tetragonal Cu3NiW2Ti3 in I4mm by r²SCAN (remark: the magnetic order is undecided) => largest atomic moment 0.35 μB, magnetisation 0.05 T, size of the spin polarisation at Fermi level 1 %, lead of parallel spins over the best other order 0.0 meV per magnetic atom
CaRuO4 in Pbcn by r2SCAN+rVV10 => largest atomic moment 0.85 μB, magnetisation 0.00 T, lead of parallel spins over the best other order -16 meV per magnetic atom
hexagonal Mn2SbAs in P-6m2 by r²SCAN => largest atomic moment 3.84 μB, magnetisation 1.11 T, size of the spin polarisation at Fermi level 5 %, lead of parallel spins over the best other order 66 meV per magnetic atom
Co5Ge in P-3m1 by r²SCAN => largest atomic moment 2.09 μB, magnetisation 1.52 T, size of the spin polarisation at Fermi level 62 %, lead of parallel spins over the best other order 60 meV per magnetic atom
tetragonal Cu2BiO4 in I41/a by r2SCAN+U+rVV10 => largest atomic moment 0.63 μB
orthorhombic Ta2CrAlO8 in Imm2 by HSE06 => largest atomic moment 2.43 μB, magnetisation 0.00 T, lead of parallel spins over the best other order -2 meV per magnetic atom
orthorhombic MnCa3N3 in Cmcm by r²SCAN => largest atomic moment 1.56 μB, magnetisation 0.00 T, lead of parallel spins over the best other order -33 meV per magnetic atom
hexagonal WNiN2 in P63/mmc by r²SCAN => largest atomic moment 1.37 μB, magnetisation 0.00 T, size of the spin polarisation at Fermi level 0.00 %, lead of parallel spins over the best other order -93 meV per magnetic atom
cubic Sn2Co3FeTi2 in Pn-3m by r²SCAN => largest atomic moment 1.60 μB, magnetisation 0.31 T, size of the spin polarisation at Fermi level 85 %, lead of parallel spins over the best other order -21 meV per magnetic atom
hexagonal titanium(III) sulfide in P63/mmc by r2SCAN+rVV10 (remark: the magnetic order is undecided) => largest atomic moment 0.61 μB, magnetisation 0.00 T, size of the spin polarisation at Fermi level 0.00 %, lead of parallel spins over the best other order -2 meV per magnetic atom
triclinic InNi7Ag23KF48 in P-1 by r2SCAN+U (remark: the magnetic order is undecided) => largest atomic moment 1.70 μB, magnetisation 0.07 T, lead of parallel spins over the best other order -44 meV per magnetic atom
rhombohedral MgGd2O2Se2 in R-3m by r²SCAN => largest atomic moment 6.87 μB, magnetisation 0.00 T, lead of parallel spins over the best other order -2.9 meV per magnetic atom